Simulation summary

formula & symmetry & system & functional & remark & result & experimental value \\
\hline
CoSiZr & Pnma, #62 & +3% biaxial strain in the (100) plane & PBEsol & - & volume 14.9 Å³ per atom & - \\
Ge$_6$Se$_5$Te & C2/m, #12 & -1.5% uniaxial strain along [100] & PET-MAD-S 1.6 (machine-learned potential) & - & energy relative to the unstrained cell 0.936 meV/atom; uniaxial stress, positive in tension -0.835 GPa & - \\
C$_2$H$_6$Zn & P2$_1$/c, #14 & on the lattice of C2H6Cd & rVV10 & doubtful & hole mass (harmonic mean over directions) 2.762 m_e & - \\
BiPZn & P3m1, #156 & - & MACE-MPA-0 (machine-learned potential) & - & lowest optical phonon at the zone centre (negative if imaginary) -27.14 cm⁻¹ & - \\
CoAu2CuSn2 & C2/m & - & r2SCAN & - & calculated band gap 0.00 eV & - \\
Hf$_2$Ni$_3$Si$_4$ & P$\bar{3}$m1, #164 & - & r2SCAN & - & formation energy -0.42 eV per atom & - \\
CoNi$_5$Ti & I4mm, #107 & - & PET-OMat-S (machine-learned potential) & - & elastic constant C44 112.5 GPa; Poisson's ratio (Hill average) 0.322; longitudinal speed of sound in a polycrystal 5.824 km/s; transverse speed of sound in a polycrystal 2.984 km/s; elastic Debye temperature 441.2 K & - \\
CSe$_2$ (carbon diselenide) & P4$_2$/mnm, #136 & - & SCAN+rVV10 & doubtful: it relaxed to a cell whose proportions differ from the given one's by over 8% & formation energy 0.74 eV per atom & - \\
ordered Zn$_{0.6}$Hg$_{0.4}$S$_{0.8}$Te$_{0.2}$ & Imm2, #44 & - & PET-OMat-S (machine-learned potential) & - & lowest optical phonon at the zone centre (negative if imaginary) 23.07 cm⁻¹ & - \\
Ba2WCuO6 & I4/mmm & +2% biaxial strain in the (001) plane, other dimensions held & HSE06 & - & magnetic moment 0.10 μB per atom & - \\
Mo$_6$NbTa$_5$ & Immm, #71 & -4.5% biaxial strain in the (100) plane, other dimensions held & r2SCAN & - & calculated band gap 0.00 eV & - \\
ordered GaTe$_{0.5}$S$_{0.5}$ & R3m, #160 & -3% uniaxial strain along [1-100] & evGW0@r2SCAN & - & calculated smallest direct gap 1.639 eV & - \\
BaZnIn & P-6m2 & - & MS-PBEl & - & density of states within about 0.2 eV of the Fermi level 0.652 states/eV per atom; mean Fermi velocity 3.992 10⁵ m/s & - \\
SnH$_4$ (stannane) & I$\bar{4}$3m, #217 & - & SCAN+rVV10 & - & formation energy 0.28 eV per atom & - \\
zinc blende gallium antimonide & - & - & PBEsol & doubtful: the gap is so narrow that the bands may be crossed or inverted & calculated band gap 0.02 eV & band gap 0.68 eV (sphalerite, 298 K) \\
8H-ZnS & P63mc & +2.4% biaxial strain in the (11-20) plane, other dimensions held & Stillinger-Weber (force field) & - & energy relative to the unstrained cell 10.75 meV/atom; mean in-plane stress, positive in tension 3.475 GPa & - \\